Task: estimate the r2SCAN+rVV10, with HSE06's ε∞ result for Ca4MnS5 (space group I-4).
Answer: maximum zone-center phonon frequency with LO-TO splitting 356 cm-1

Q: What does r2SCAN, with HSE06's ε∞ give for Gd2Sn2O7 (space group Fd-3m)?
A: The maximum zone-center phonon frequency with LO-TO splitting is 733 cm-1 and the maximum refractive index n over all polarization directions is 1.98.

Q: What does r2SCAN+U, with HSE06's ε∞ give for Mg2VO3 (space group P-3m1)?
A: The maximum zone-center phonon frequency with LO-TO splitting is 707 cm-1 and the maximum refractive index n over all polarization directions is 1.97.

Q: What does r2SCAN+U, with HSE06's ε∞ give for spinel Mn ferrite (space group Fd-3m, #227)?
A: The maximum zone-center phonon frequency with LO-TO splitting is 633 cm-1 and the maximum refractive index n over all polarization directions is 2.31.

Q: What does r2SCAN+U, with HSE06's ε∞ give for Bi2FeGaO6 (space group P1)?
A: The maximum zone-center phonon frequency with LO-TO splitting is 706 cm-1.

Task: estimate the r2SCAN, with HSE06's ε∞ result for Ba3IrO6 (space group C2/m, #12).
Answer: maximum zone-center phonon frequency with LO-TO splitting 722 cm-1 and zero-frequency birefringence 0.765

Q: What does r2SCAN, with HSE06's ε∞ give for Gd3SbO7 (space group Cmcm, #63)?
A: The maximum zone-center phonon frequency with LO-TO splitting is 770 cm-1 and the spectral width with ε′ < 0 between 770 and 1250 cm⁻¹ is 0 cm-1.

Q: What does r2SCAN, with HSE06's ε∞ give for β-europium orthosilicate?
A: The maximum zone-center phonon frequency with LO-TO splitting is 1011 cm-1.

Q: What does r2SCAN+U+rVV10, with HSE06's ε∞ give for Gd2W4O15 (space group P-1, #2)?
A: The maximum zone-center phonon frequency with LO-TO splitting is 994 cm-1 and the total width Δω of the hyperbolic spectral ranges is 606 cm-1.

Task: estimate the r2SCAN+U, with HSE06's ε∞ result for HfMoO4 (space group Cmmm, #65).
Answer: maximum zone-center phonon frequency with LO-TO splitting 792 cm-1

Task: estimate the r2SCAN+U, with HSE06's ε∞ result for GdVO4 (space group I41/amd).
Answer: maximum zone-center phonon frequency with LO-TO splitting 969 cm-1 and zero-frequency birefringence 0.739